{"formula": "Si(110), with one H on each top Si atom, then modified (added H: 1.6 per nm²)", "case": "recoil ejection of H from the surface, kick along the outward normal to the H atom, which has 1 H-Si bond to the surface and is outermost, 1.25 nm² cell at 0 K, one trajectory after a recoil of 3.901 eV", "xc": "r2SCAN molecular dynamics", "force on hydrogen directed back towards the surface at 2.07 fs [eV/Å]": 2.85, "force on hydrogen directed back towards the surface at 4.69 fs [eV/Å]": 2.49, "force on hydrogen directed back towards the surface at 8.47 fs [eV/Å]": 0.94, "force on hydrogen directed back towards the surface at 13.69 fs [eV/Å]": 0.42}
{"formula": "baddeleyite-type HfO2", "case": "complex of a substitutional In impurity at the Hf site and a substitutional Nb impurity at the Hf site (In_Hf–Nb_Hf), spin-polarized, total moment 1 μB at charge state -1 and 2 μB at charge state -2, not the lowest-energy structure but a metastable one at charge state -1", "xc": "DD-r2SCAN", "remark": "the pair isn't bound at some charges", "mass-weighted displacement ΔQ between charge states -1 and -2 [amu^½ Å]": 1.45, "largest single-atom relaxation between charge states -1 and -2 [Å]": 0.11}
{"formula": "zinc-blende GaAs", "sg": "F-43m", "case": "interstitial Fe, charge +1, spin 3/2, about C3v symmetry", "xc": "DD-PBE0 on HSE06 geometries", "total spin population on the As atoms [electrons]": 0.12, "total spin population on the Fe atoms [electrons]": 2.79, "total spin population on the Ga atoms [electrons]": 0.08}
{"formula": "bare amorphous Al2O3", "case": "intact adsorbed AlCl3, coverage 0.90 per nm²", "xc": "r2SCAN on r2SCAN+rVV10 geometries", "remark": "one small patch, and a learned potential made the glass; partly dissociated, with a bond stretched by over 18%; a bond of the surface opens", "ΔE_vac relative to the adsorbate-free surface [eV]": 0.28}
{"formula": "amorphous multicomponent oxide with In, Ga and Zn cations in a mole ratio of 1:3:6", "case": "Zn atom (bonded to 4 O; 3.94 Å from the defect) at interstitial H (charge +1; as a hydroxyl; nearest metals Zn at 2.4 Å, Zn at 2.4 Å, Zn at 2.6 Å, Ga at 2.8 Å and Zn at 2.8 Å)", "xc": "LAK on r2SCAN geometries", "remark": "such values missed their lab check; a learned potential made the glass; includes a lasting rearrangement of the glass", "nuclear quadrupole coupling constant C_Q of ⁶⁷Zn [MHz]": -19.4}
{"formula": "quartz (SiO2)", "sg": "No. 154", "case": "complex of a substitutional C impurity at the O site and the Li interstitial (C_O–Li_i), total spin moment of 1 μB in the 0 charge state and 0 μB in the -1 charge state", "xc": "HISS", "mass-weighted displacement ΔQ between charge states 0 and -1 [amu^½ Å]": 2.02, "largest single-atom relaxation between charge states 0 and -1 [Å]": 0.15}
{"formula": "single Nb adatom on Ru(0001), with a quarter layer of O in hcp hollows (2×2)", "case": "reactive adsorption included", "xc": "PBEsol", "remark": "the same calculation in r2SCAN+rVV10 missed its lab check; it reacts with the surface, and a lower structure may well be missing; the program warned about an electronic state", "−E_ads, relative to the free atom (positive for stable adsorption) [eV]": 7.88}
{"formula": "Ni solute atom in the Σ9 (114)/[1-10] symmetric tilt GB of face-centred cubic Cu", "case": "Γ = 1/1.08 atoms/nm²", "xc": "r²SCAN", "remark": "not checked against measurements", "surface segregation energy from a substitutional site in bulk Cu, solute at its most stable site on either fracture surface (negative if bound) [eV]": 0.07}
{"formula": "Nb_Rh defect 1.8 Å below the Rh(100) surface", "xc": "RPBE on rescaled rev-vdW-DF2 geometries", "remark": "the same calculation in rev-vdW-DF2 missed its lab check on pure metals", "substitutional energy of Nb at the Rh site (μ_Nb and μ_Rh from the pure solids) [eV]": -2.16, "segregation energy relative to the equivalent site 3.7 Å below the surface (negative if this site is favored) [eV]": -0.51}
{"formula": "bismuth in place of an titanium atom in amorphous TiN", "case": "sample mean, one value per site", "xc": "RPBE on r2SCAN geometries", "remark": "not checked against measurements; a learned potential made the glass; some hops differ from the host atom's; only 1 site gave a value; sites were chosen for an easy hop of the host's atom", "defect-pair binding energy with a neighbouring V_Ti (positive: attractive, negative: repulsive) [eV]": 0.90, "ΔQ relative to Ti self-diffusion (ΔEm − Eb, vacancy mechanism, Eb > 0 for attraction) [eV]": -1.57}
{"formula": "the reaction CH3CH2I* → CH2CH2I* + H* on Mo(110) precovered with 8.9 Cl per nm²", "case": "1.12 nm² cell", "xc": "r2SCAN+rVV10//rev-vdW-DF2", "remark": "not checked against measurements; the layer rearranges into a higher form than its reference, and a lower one may exist", "ΔE of reaction with adsorbates at infinite separation [eV]": 1.06}
{"formula": "gas-phase protolysis Ru(MeCp)2 + CH3OH → Ru(CH3O)(MeCp) + MeCpH", "case": "MeCpH: 1-methylcyclopentadiene", "xc": "transition-state theory with Eckart tunneling on PW6B95-D3(BJ)//ωB97X-D3(BJ)", "remark": "the same calculation in ωB97M-V missed its lab check on rates", "log10 of the high-pressure-limit rate constant (cm³ molecule⁻¹ s⁻¹) at 100 °C": -43.1, "log10 of the high-pressure-limit rate constant (cm³ molecule⁻¹ s⁻¹) at 200 °C": -36.6, "log10 of the high-pressure-limit rate constant (cm³ molecule⁻¹ s⁻¹) at 300 °C": -32.6, "log10 of the high-pressure-limit rate constant (cm³ molecule⁻¹ s⁻¹) at 400 °C": -29.8}
{"formula": "C substituting for O, with H added, near the a-SiO2/a-InGaZnO4 interface", "case": "distance from interface 2 into the amorphous InGaZnO4: 6.7 Å", "xc": "HISS", "remark": "one site in one model; includes a wider rearrangement of the stack; an unsure charge correction; not checked against measurements", "E_bind of H (isolated-atom reference, positive = stable against loss of the atom), same charge +4 with and without the atom [eV]": 1.93, "binding energy Eb referenced to an isolated H atom, positive for a bound state, for the Fermi level at the conduction band minimum of amorphous InGaZnO4 [eV]": 2.99}
{"formula": "perovskite SrTiO3 with 6 Sr replaced by Nd and 6 Ti by Al in a supercell of 8 formula units", "case": "one quasi-random cell, stress-free, space group Amm2, pseudocubic axes a ≤ b ≤ c", "xc": "PBEsol on r2SCAN+rVV10 geometries", "remark": "not checked against measurements", "average a-axis dynamical effective charge of aluminum [e]": 2.94, "mean aluminum dynamical effective charge along the b axis [e]": 3.22, "⟨Z*cc⟩ of Al [e]": 3.22, "average a-axis dynamical effective charge of titanium [e]": 6.80, "mean titanium dynamical effective charge along the b axis [e]": 5.22, "⟨Z*cc⟩ of Ti [e]": 5.22}
{"formula": "β-Si3N4", "sg": "P63/m", "case": "interstitial Ir, charge -2, spin 1/2, about C3h symmetry", "xc": "HSE06", "remark": "this charge is never the stable one", "total spin population on the Ir atoms [electrons]": 0.36, "total spin population on the N atoms [electrons]": 0.48, "total spin population on the Si atoms [electrons]": 0.16}
{"formula": "Y/V co-substituted Pca2₁ Hf0.5Zr0.5O2 (Y on 9.38% of cation sites, V on 9.38% of cation sites)", "case": "stress-free, single Hf13Zr13Y3V3O64 special quasirandom structure, collective polarization reversal through the nonpolar tetragonal intermediate", "xc": "r²SCAN", "remark": "not checked against measurements; the polar phase is strongly distorted", "ferroelectric switching barrier [meV per formula unit]": 38.2, "energy difference between the reversed and initial states at fixed dopant positions [meV per formula unit]": 9.6, "Psp (half the switching charge along c) [μC/cm2]": 33.7}
{"formula": "bare θ-TaN(0001), ending in Ta", "case": "surface Ta atom (bonded to 3 N, and to Si and Cl of the adsorbate; level with the adsorbate-free surface's top heavy atom) beside reacted SiMe3Cl (split into C2H6Si (on Ta), CH3 (on Ta) and Cl (on Ta)), adsorption density 1.12 nm⁻²", "xc": "PBEsol ΔSCF on r2SCAN+rVV10 geometries", "remark": "its lab check passed, but had no case like this; the surface is metastable, as it has a lower form; other products may be lower", "binding energy offset of the tantalum 4f7/2 photoemission peak from the substrate's own peak [eV]": -0.67}
{"formula": "amorphous In-Zn-O with In:Zn = 1:3", "case": "H atom (neighbours Zn at 1.58 Å (which has 3 O), In at 1.95 Å (5 O); nearest O at 2.54 and 2.85 Å) at interstitial H (charge -1; as H on metal; nearest metals Zn at 1.6 Å, In at 1.9 Å, Zn at 2.4 Å, Zn at 3.1 Å and Zn at 3.4 Å)", "xc": "HSE06 on r2SCAN geometries", "remark": "such values missed their lab check, which had only other elements; a learned potential made the glass; usually not the lowest form at this charge", "²H C_Q [MHz]": 0.090, "EFG tensor asymmetry": 0.15}
{"formula": "a-InGaZnO4 (cooling rate 3 K/ps)", "case": "O atom (bonded to 3 Ga; 2.69 Å from the defect) at an O vacancy with one H 3.4 Å away (charge -1; as H on metal; the missing O was bonded to 2 Ga and 2 Zn; the metals nearest to the vacant site are Zn at 1.3 Å, Zn at 1.6 Å, Ga at 2.3 Å, In at 2.8 Å and Ga at 3.2 Å)", "xc": "HSE06 on r2SCAN geometries", "remark": "such values missed their lab check; a learned potential made the glass; it may ionize in a larger cell; metals trap two of the electrons, and in HSE06 such forms are almost never as stable as charge +1", "oxygen-17 quadrupolar coupling C_Q [MHz]": 6.11}
{"formula": "the reaction Ni(dmap)2* → Ni(CH3N(CH3)CH2C(CH3)O)(dmap)* + H* on Ni/Si-terminated NiSi(111) precovered with 7.8 Ni per nm²", "case": "1.54 nm² cell, dmap: 1-dimethylamino-2-propoxide", "xc": "RPBE//rev-vdW-DF2", "remark": "the barrier may be too high, as the path starts above the reactants' lowest state", "ETS − EIS, with the adsorbed reactant as initial state [eV]": 1.36, "transition-state energy referenced to the vapour-phase reactant [eV]": 0.43}
{"formula": "Y2O3 (bixbyite), (111) surface, no adsorbates", "case": "ligand transfer O* + CCl4 → O-CCl3* + Cl*, which hands Cl to a top Y atom (originally bonded to 5 O), 1.94 nm² supercell", "xc": "transition-state theory on rev-vdW-DF2//r2SCAN+rVV10", "remark": "not checked against measurements; a lower path may exist; the ligand ends on another atom", "log10 of the surface reaction rate constant in s⁻¹ at 150 °C, from the adsorbed state": 7.9, "log10 of the surface reaction rate constant in s⁻¹ at 250 °C, from the adsorbed state": 9.0, "log10 of the surface reaction rate constant in s⁻¹ at 350 °C, from the adsorbed state": 9.7}
{"formula": "monoclinic ZrO2", "case": "substitutional Tc impurity at the Zr site (Tc_Zr), total spin moment of 1 μB in the -2 charge state and 2 μB in the -3 charge state", "xc": "HSE06", "remark": "the spin is unsure; a lower electronic state was found; one charge is never the lowest (negative U); the host also self-traps holes; such energies were too low in their lab check", "vertical emission energy for recombination of a valence band hole with the defect in charge state -3 [eV]": 3.21}
{"formula": "splitting of surface-bound Ni(CH2CHCH2)2 into adsorbed Ni(CH2CHCH2)(CH2CHCH) and one hydrogen adatom on the silicon-terminated (111) face of NiSi2 precovered with 7.8 chlorine atoms per square nanometer", "case": "supercell area of 1.15 nm²", "xc": "harmonic transition-state theory on r2SCAN+rVV10//rev-vdW-DF2", "remark": "the same calculation in rev-vdW-DF2 missed its lab check on clean surfaces' barriers; it may split as it lands; the surface itself rearranges; the layer rearranges into a higher form than its reference, and a lower one may exist; may be too fast, as any rise to the separated fragments isn't counted", "log₁₀ of the forward rate constant kf (s⁻¹) at 200 °C": -10.2, "log₁₀ of the forward rate constant kf (s⁻¹) at 300 °C": -6.3, "log₁₀ of the forward rate constant kf (s⁻¹) at 400 °C": -3.6}
{"formula": "amorphous In-Ga-O with In:Ga = 1:2", "case": "O atom (bonded to 2 In and 1 Ga; to 2 In and 2 Ga without the defect; 2.88 Å from the defect) at interstitial H (charge -1; as a hydroxyl; nearest metals Ga at 2.4 Å, Ga at 2.5 Å, Ga at 2.5 Å, In at 2.9 Å and Ga at 3.2 Å)", "xc": "r²SCAN", "remark": "such values missed their lab check; a learned potential made the glass; metals trap two of the electrons, and in HSE06 such forms are almost never as stable as charge +1; the sign means little, as η is near 1", "oxygen-17 quadrupolar coupling C_Q [MHz]": -4.03, "EFG tensor asymmetry": 0.97}